DFT results

1. amorphous In-Zn mixed oxide with a molar In-to-Zn ratio of 1:3, In atom (with a share of the trapped electrons; neighbours O at 2.11, 2.18, 2.21 and 2.28 Å; nearest metal In at 3.02 Å; 1.96 Å from the defect) at an O vacancy (charge 0; the missing O was bonded to 3 In and 1 Zn; nearest metals In at 2.0 Å, In at 2.0 Å, In at 2.7 Å, Zn at 2.7 Å and Zn at 2.9 Å): HSE06 on r2SCAN geometries (remark: such values missed their lab check, which had only other elements; a learned potential made the glass; it may ionize in a larger cell) quadrupole coupling C_Q of ¹¹⁵In 232 MHz, field-gradient asymmetry η 0.46
2. amorphous In-Ga-Zn oxide (In:Ga:Zn = 2:2:1), In atom (bonded to 5 O; 3.66 Å from the defect) at interstitial H (charge -1; as H on metal; nearest metals In at 1.9 Å, In at 1.9 Å, Zn at 3.0 Å, Ga at 3.3 Å and In at 3.4 Å): r²SCAN (remark: such values missed their lab check, which had only other elements; a learned potential made the glass; usually not the lowest form at this charge) quadrupole coupling C_Q of ¹¹⁵In -220 MHz, field-gradient asymmetry η 0.42
3. amorphous multicomponent oxide with In, Ga and Zn cations in a mole ratio of 4:2:3, O atom (bonded to 2 In and 2 Zn; 2.98 Å from the defect) at interstitial H (charge +1; as a hydroxyl; nearest metals Zn at 2.3 Å, In at 2.4 Å, Ga at 2.5 Å, Zn at 2.7 Å and In at 3.0 Å): LAK on r2SCAN geometries (remark: such values missed their lab check; a learned potential made the glass; includes a lasting rearrangement of the glass) quadrupole coupling C_Q of ¹⁷O -2.12 MHz
4. ZnInGaO₄ (space group R3m), P substituting for In, ordered structure, charge state +2, phonon-carrier scattering neglected, defect concentration 1×10²⁰ cm⁻³, directionally averaged: PBEsol (partly with r2SCAN force constants) + T-matrix and Boltzmann transport (remark: the same calculation in r2SCAN missed its lab check on dopants that give free carriers; the real, disordered material conducts heat much less well) lattice thermal conductivity at 300 K (with only the defect's mass change) 21.7 W/(m K)
5. CH₃N(ads) → CH₃(ads) + N(ads) on the W(110) surface: r2SCAN+rVV10//rev-vdW-DF2 (remark: the same calculation in rev-vdW-DF2 missed its lab check) activation barrier from the adsorbed reactant 1.67 eV
6. BaZn₂Sn₂ (space group P4/nmm), crystal structure from r2SCAN: HSE06 + Boltzmann transport with a constant mean free path (remark: not checked against measurements) transverse orbital magnetoresistance Δρ/ρ (averaged over three axes, with field times mean free path at 100 T nm) 4.7 %, transverse orbital magnetoresistance Δρ/ρ (averaged over three axes, with field times mean free path at 1000 T nm) 110 %, longitudinal orbital magnetoresistance Δρ/ρ (averaged over three axes, with field times mean free path at 100 T nm) 2.4 %, longitudinal orbital magnetoresistance Δρ/ρ (averaged over three axes, with field times mean free path at 1000 T nm) 20 %
7. α-Al₂O₃ (0001) (hydroxylated, bridging OH: 15.3 nm⁻²), C atom (in a molecule with no bond to the surface; bonded to H and 2 O) of intact adsorbed HCOOH, areal coverage of 0.73 per square nanometer: r2SCAN ΔSCF on r2SCAN+rVV10 geometries (remark: not checked against measurements) initial-state part of the C 1s shift (relative to C bonded to H and 2 O in gaseous HCOOH) -0.65 eV
8. gas-phase dissociative ionization e⁻ + W(OMe) → W + OCH3⁺ (rearranged) + 2 e⁻: CCSD(T)//ωB97X-D3(BJ) (remark: not checked against measurements; includes a large, rough spin-orbit shift; a ground state's spin is unsure) thermochemical threshold energy at 0 K 11.19 eV
9. LiLaSn₂ (space group Cmcm), after r2SCAN structural relaxation, unit cell with c < a < b: r2SCAN+SOC + Boltzmann transport with a constant mean free path (remark: not checked against measurements) transverse orbital magnetoresistance Δρ/ρ (averaged over three axes, with field times mean free path at 100 T nm) 3.7 %, transverse orbital magnetoresistance Δρ/ρ (averaged over three axes, with field times mean free path at 1000 T nm) 76 %, longitudinal orbital magnetoresistance Δρ/ρ (averaged over three axes, with field times mean free path at 100 T nm) 2.8 %, longitudinal orbital magnetoresistance Δρ/ρ (averaged over three axes, with field times mean free path at 1000 T nm) 42 %
10. diffusion of Fe along the Σ9 (221)[1-10] symmetric tilt grain boundary of fcc Cu: RPBE (remark: the same calculation in r2SCAN missed its lab check) migration barrier of the pair of substitutional Fe and a vacancy on Cu sites (along [1-10]) 0.38 eV, migration barrier of the pair of substitutional Fe and a vacancy on Cu sites (along [11-4]) 0.39 eV, migration barrier of the Fe interstitial or interstitialcy (along [1-10]) 0.31 eV, migration barrier of the Fe interstitial or interstitialcy (along [11-4]) 0.50 eV
11. the aqueous cleavage of the Si-N bond of Si(OSi(OH)3)(OH)2-NHSiH3 (a cluster model of nitride with silica on it) by water (helped by H3PO4), 3 further explicit waters, etchant at 1 mol/L, associative path: PBE0-D3(BJ)/SMD//B3LYP-D4 (remark: this method missed its lab check; the change with temperature is unreliable; ωB97M-V's Si-N barriers are far below those from measured etch rates) log10 of the Eyring rate per bond in s⁻¹ (80 °C, 1 mol/L of etchant) 5.6, log10 of the Eyring rate per bond in s⁻¹ (160 °C, 1 mol/L of etchant) 4.7
12. amorphous Ga₂O₃ (a-Ga₂O₃), O atom (bonded to 4 Ga at 1.85 to 2.10 Å), no defects, quench #4: r²SCAN (remark: such values missed their lab check; a learned potential made the glass) quadrupole coupling C_Q of ¹⁷O 2.83 MHz, field-gradient asymmetry η 0.66